First-principles data

Cd1 Hg1 S2 in P-4m2, #115 was studied in Stillinger-Weber (force field), where its isotropic shear modulus μ (Hill approximation) equals 32.34 GPa, its VRH-averaged elastic modulus E equals 83.16 GPa, its C11 equals 110.7 GPa, its C12 equals 34.89 GPa, its C13 equals 47.77 GPa and its C33 equals 99.90 GPa.
Al1 C2 Sb1 Ti4 in P-6m2, #187 was studied in PET-MAD-S 1.6 (machine-learned potential), where its isotropic shear modulus μ (Hill approximation) equals 94.75 GPa, its VRH-averaged elastic modulus E equals 231.4 GPa, its C11 equals 261.0 GPa, its C12 equals 80.17 GPa, its C13 equals 69.23 GPa and its C33 equals 284.7 GPa.
P1 Sn1 Te3 in P2_1/c, #14 was studied in MACE-MPA-0 (machine-learned potential), where its isotropic shear modulus μ (Hill approximation) equals 8.78 GPa, its VRH-averaged elastic modulus E equals 22.99 GPa, its Poisson's ratio (Voigt–Reuss–Hill average) equals 0.309, its longitudinal wave velocity of the polycrystalline aggregate equals 2.425 km s⁻¹, its shear sound speed (polycrystalline) equals 1.275 km s⁻¹ and its θ_D from elastic constants equals 132.7 K.
Fe1 Pd3 in Pm-3m, #221 (on the lattice of FeCo3) was studied in PET-OMat-S (machine-learned potential), where its isotropic shear modulus μ (Hill approximation) equals 187.8 GPa, its VRH-averaged elastic modulus E equals 514.6 GPa, its C11 equals 791.3 GPa, its C12 equals 595.9 GPa, its C44 equals 290.2 GPa and its Poisson's ratio (Voigt–Reuss–Hill average) equals 0.370.
PbSi5C5Sn in P3 was studied in PET-OMat-S (machine-learned potential), where its isotropic shear modulus μ (Hill approximation) equals 102.2 GPa, its VRH-averaged elastic modulus E equals 247.1 GPa, its C11 equals 286.3 GPa, its C12 equals 79.44 GPa, its C13 equals 55.16 GPa and its C33 equals 321.0 GPa.
Within PET-MAD-S 1.6 (machine-learned potential), As1 F4 Na1 in Cmmm, #65 is found to have an isotropic shear modulus μ (Hill approximation) of 20.48 GPa, a VRH-averaged elastic modulus E of 53.97 GPa, a Poisson's ratio (Voigt–Reuss–Hill average) of 0.318, a longitudinal wave velocity of the polycrystalline aggregate of 4.733 km s⁻¹, a shear sound speed (polycrystalline) of 2.447 km s⁻¹ and a θ_D from elastic constants of 337.8 K.
Within PET-OMAD-S (machine-learned potential), Mo1 N2 Si1 in R-3m, #166 is found to have an isotropic shear modulus μ (Hill approximation) of 228.0 GPa, a VRH-averaged elastic modulus E of 550.4 GPa, a C11 of 643.2 GPa, a C12 of 178.3 GPa, a C13 of 138.4 GPa and a C33 of 624.9 GPa.
Within MACE-MPA-0 (machine-learned potential), Hf2 N8 Sn3 Zr1 in P1, #1 is found to have an isotropic shear modulus μ (Hill approximation) of 21.75 GPa, a VRH-averaged elastic modulus E of 59.52 GPa, a Poisson's ratio (Voigt–Reuss–Hill average) of 0.368, a longitudinal wave velocity of the polycrystalline aggregate of 3.859 km s⁻¹, a shear sound speed (polycrystalline) of 1.763 km s⁻¹ and a θ_D from elastic constants of 237.1 K.
Within EAM (force field), Co1 Fe1 Ni2 in Pmmm, #47 is found to have an isotropic shear modulus μ (Hill approximation) of 64.71 GPa, a VRH-averaged elastic modulus E of 171.4 GPa, a Poisson's ratio (Voigt–Reuss–Hill average) of 0.324, a longitudinal wave velocity of the polycrystalline aggregate of 5.357 km s⁻¹, a shear sound speed (polycrystalline) of 2.732 km s⁻¹ and a θ_D from elastic constants of 408.4 K.
Within PBE+D3(BJ), InS in C2/m is found to have an isotropic shear modulus μ (Hill approximation) of 19.64 GPa, a VRH-averaged elastic modulus E of 49.79 GPa and a Poisson's ratio (Voigt–Reuss–Hill average) of 0.268.
Within PET-OMAD-S (machine-learned potential), Ge1 S2 Se2 Si1 in P1, #1 (P1 order with 58% unlike pairs) is found to have an isotropic shear modulus μ (Hill approximation) of 13.81 GPa, a VRH-averaged elastic modulus E of 33.89 GPa, a highest Gamma-point phonon wavenumber of the calculated cell of 520.7 cm^-1, a total energy with respect to the C2 configuration with 67% unlike-atom pairs of 0.273 meV atom⁻¹, a Poisson's ratio (Voigt–Reuss–Hill average) of 0.227 and a longitudinal wave velocity of the polycrystalline aggregate of 3.271 km s⁻¹.
Within PET-OMAD-S (machine-learned potential), Hf1 N8 Si4 Ti1 in Pm, #6 is found to have an isotropic shear modulus μ (Hill approximation) of 72.27 GPa, a VRH-averaged elastic modulus E of 189.9 GPa, a Poisson's ratio (Voigt–Reuss–Hill average) of 0.314, a longitudinal wave velocity of the polycrystalline aggregate of 7.676 km s⁻¹, a shear sound speed (polycrystalline) of 3.996 km s⁻¹ and a θ_D from elastic constants of 584.5 K.
Within PET-OMAD-S (machine-learned potential), In4AlN5 in R3m is found to have an isotropic shear modulus μ (Hill approximation) of 55.07 GPa, a VRH-averaged elastic modulus E of 146.1 GPa, a C11 of 223.8 GPa, a C12 of 99.41 GPa, a C13 of 87.36 GPa and a C33 of 270.5 GPa.
In3AlO6 in R3 was studied in MACE-MPA-0 (machine-learned potential), where its isotropic shear modulus μ (Hill approximation) equals 75.54 GPa, its VRH-averaged elastic modulus E equals 196.6 GPa, its C11 equals 295.7 GPa, its C12 equals 138.7 GPa, its C13 equals 100.5 GPa and its C33 equals 234.3 GPa.
Ga3AsSb2 in Imm2 was studied in r2SCAN, where its isotropic shear modulus μ (Hill approximation) equals 37.65 GPa, its VRH-averaged elastic modulus E equals 93.26 GPa, its Poisson's ratio (Voigt–Reuss–Hill average) equals 0.238, its empirically estimated Vickers hardness equals 5.686 GPa and its longitudinal wave velocity of the polycrystalline aggregate equals 4.479 km s⁻¹.
Within MACE-MPA-0+D3(BJ) (machine-learned potential), Al2 O6 Te1 in Cmmm, #65 is found to have an isotropic shear modulus μ (Hill approximation) of 113.5 GPa, a VRH-averaged elastic modulus E of 287.4 GPa and a ΔE vs. P42/mnm order of 86.98 meV atom⁻¹.
Be1 Se1 Te1 Zn1 in P3m1, #156 was studied in MACE-MPA-0 (machine-learned potential), where its isotropic shear modulus μ (Hill approximation) equals 26.55 GPa, its VRH-averaged elastic modulus E equals 69.01 GPa, its C11 equals 88.85 GPa, its C12 equals 44.69 GPa, its C13 equals 31.91 GPa and its C33 equals 123.2 GPa.
Al4 Pt3 Rh1 in R3, #146 was studied in PET-OMat-S (machine-learned potential), where its isotropic shear modulus μ (Hill approximation) equals 74.42 GPa, its VRH-averaged elastic modulus E equals 196.6 GPa, its C11 equals 284.9 GPa, its C12 equals 132.6 GPa, its C13 equals 134.9 GPa and its C33 equals 272.3 GPa.
Within MACE-MPA-0+D3(BJ) (machine-learned potential), BaSe in Fm-3m (on the lattice of BaS) is found to have an isotropic shear modulus μ (Hill approximation) of 28.83 GPa, a VRH-averaged elastic modulus E of 74.50 GPa, a C11 of 141.8 GPa, a C12 of 18.77 GPa, a C44 of 16.41 GPa and a Poisson's ratio (Voigt–Reuss–Hill average) of 0.292.
Within PBE, Ge1 O4 Si1 in Cmmm, #65 is found to have an isotropic shear modulus μ (Hill approximation) of 157.2 GPa, a VRH-averaged elastic modulus E of 386.1 GPa, a shear sound speed (polycrystalline) of 5.529 km s⁻¹ and a θ_D from elastic constants of 880.8 K.
Nb1 S7 Se1 Ta3 in P3m1, #156 was studied in PBE+D3(BJ), where its isotropic shear modulus μ (Hill approximation) equals 37.51 GPa, its VRH-averaged elastic modulus E equals 91.59 GPa, its C11 equals 195.4 GPa, its C12 equals 63.71 GPa, its C13 equals 12.18 GPa and its C33 equals 50.00 GPa.
Zr2FeNi3 in R-3m was studied in PET-OMat-S (machine-learned potential), where its isotropic shear modulus μ (Hill approximation) equals 58.58 GPa, its VRH-averaged elastic modulus E equals 152.3 GPa, its C11 equals 192.5 GPa, its C12 equals 64.98 GPa, its C13 equals 99.96 GPa and its C33 equals 254.4 GPa.
Within r2SCAN, Si1 Sn1 in Imm2, #44 is found to have an isotropic shear modulus μ (Hill approximation) of 32.58 GPa, a VRH-averaged elastic modulus E of 82.42 GPa, a Poisson's ratio (Voigt–Reuss–Hill average) of 0.265, an empirically estimated Vickers hardness of 4.919 GPa, a longitudinal wave velocity of the polycrystalline aggregate of 4.889 km s⁻¹ and a shear sound speed (polycrystalline) of 2.765 km s⁻¹.
Cr1 Mo1 N2 in P-3m1, #164 (P-3m1 order with 62% unlike pairs) was studied in MACE-MPA-0 (machine-learned potential), where its isotropic shear modulus μ (Hill approximation) equals 175.6 GPa, its VRH-averaged elastic modulus E equals 455.7 GPa, its highest Gamma-point phonon wavenumber of the calculated cell equals 649.7 cm^-1, its Poisson's ratio (Voigt–Reuss–Hill average) equals 0.298, its longitudinal wave velocity of the polycrystalline aggregate equals 8.771 km s⁻¹ and its shear sound speed (polycrystalline) equals 4.706 km s⁻¹.